Simulation summary

SnZr3CGe3 [P3m1] by hybrid DFT (HSE06) (remark: without LO-TO splitting) => highest zone-center phonon 668 cm⁻¹
Mo6IrAl [P4/mmm] by PET-MAD-S 1.6 (machine-learned potential) (remark: without LO-TO splitting) => highest zone-center phonon 311 cm⁻¹
VPt [P4/mmm], +1% uniaxial strain along [001] by hybrid DFT (HSE06) (remark: without LO-TO splitting) => highest zone-center phonon 232 cm⁻¹
MgPtCuIn [F-43m] by DFT (PBEsol) (remark: without LO-TO splitting) => highest zone-center phonon 258 cm⁻¹